DFT results

otherwise H-covered diamond(110) surface, reaction C2H2(g) → C2H2* (addition to dangling bonds; one C atom bonds to the bare site) at a bare C atom, a neighbouring C is H-terminated, 1.07 nm² supercell by r²SCAN+rVV10 => ΔZPE‡ relative to the adsorbed pre-reaction complex -0.01 eV, change in zero-point energy from the separated reactants to the transition state 0.01 eV, zero-point correction to the adsorption energy of the unreacted molecule 0.03 eV, zero-point-energy change from the separated reactants to the product 0.12 eV
otherwise H-covered Ge0.875Sn0.125(001)-2×1, strained to the lattice of Ge (−1.9%), reaction SiH2Cl2(g) → SiH2Cl* + Cl* (dissociative adsorption) at the two atoms of one dimer (bare Ge and bare Ge), 2.56 nm² cell by r²SCAN+rVV10 (remark: one random arrangement of the alloy) => ΔE_ZPE of the intrinsic activation barrier (adsorbed state → TS) -0.01 eV, ΔE_ZPE of the TS with respect to the separated reactants 0.01 eV, zero-point correction to E_ads before reaction 0.01 eV, zero-point correction to ΔE_rxn, from the separated reactants to the product 0.01 eV
bare anatase TiO2(101), reaction AlCl3 → AlCl2* + Cl* (dissociative adsorption), 1.16 nm² cell by r²SCAN+rVV10 => ΔZPE‡ relative to the adsorbed pre-reaction complex 0.00 eV, change in zero-point energy from the separated reactants to the transition state 0.03 eV, zero-point correction to the adsorption energy of the unreacted molecule 0.03 eV, zero-point-energy change from the separated reactants to the product 0.04 eV
OH-terminated amorphous InGaZnO4 (6.9 OH nm⁻²), reaction O-H* + InEt3 → O-InEt2* + C2H6 (first ligand exchange), simulation cell of area 1.16 nm² by r²SCAN+rVV10 (remark: one patch of a glass that a learned potential made) => ΔZPE‡ relative to the adsorbed pre-reaction complex -0.12 eV, change in zero-point energy from the separated reactants to the transition state -0.11 eV, zero-point correction to the adsorption energy of the unreacted molecule 0.00 eV, zero-point energy correction to the reaction energy (separated reactants to separated products) 0.03 eV